{"compound": "gaseous FeH2(CO)2", "system": "name: dicarbonyldihydridoiron", "method": "ωB97M-V without VV10//ωB97X-D3(BJ)", "remark": "not checked against measurements", "orientationally averaged static electronic polarizability [Å³]": 9.56}
{"compound": "amorphous indium gallium zinc oxide with an atomic ratio of In:Ga:Zn = 1:2:1", "system": "O atom (bonded to 1 In and 2 Ga; 2.70 Å from the defect) at an O vacancy holding one H (charge -1; as H on metal; the missing O was bonded to 3 In and 1 Ga; nearest metals Ga at 2.3 Å, In at 2.3 Å, In at 2.4 Å, In at 2.5 Å and Zn at 3.1 Å)", "method": "LAK on r2SCAN geometries", "remark": "such values missed their lab check; a learned potential made the glass; it may ionize in a larger cell; metals trap two of the electrons, and in HSE06 such forms are almost never as stable as charge +1; includes a lasting rearrangement of the glass", "¹⁷O quadrupole coupling constant (C_Q) [MHz]": 5.45}
{"compound": "gaseous WI5", "system": "name: tungsten pentaiodide", "method": "ωB97M-V//ωB97X-D3(BJ)", "W 5d weight in the hole orbital created by vertical ionization [%]": 66, "I 5p weight in the hole orbital created by vertical ionization [%]": 32, "√⟨r²⟩ of the orbital emptied upon vertical ionization [Å]": 1.9}
{"compound": "bare Ru(0001)", "system": "reaction Ru(tmm)(CO)3 → Ru(tmm)(CO)2* + CO* (Ru(tmm)(CO)3 = tricarbonyl(trimethylenemethane)ruthenium) at a full inhibitor layer of butylphosphonic acid (bound by BuPO3H2 → PC4H10O3* + ½ H2; 5.7 per nm²), 1.57 nm² cell, gas at 10 Pa", "method": "transition-state theory on optB88-vdW//r2SCAN+rVV10", "remark": "not checked against measurements; a structure isn't fully relaxed; a surface atom is drawn up, over an unknown barrier; from a constrained structure, not a true saddle; other bonds change too; the final products' energy is unknown; the reference layer relaxed to a lower form; with estimated vibrations", "log₁₀ of the net reaction rate per surface site (s⁻¹) at 150 °C, side reactions ignored": -60.2, "log₁₀ of the net reaction rate per surface site (s⁻¹) at 250 °C, side reactions ignored": -49.0, "log₁₀ of the net reaction rate per surface site (s⁻¹) at 350 °C, side reactions ignored": -41.3}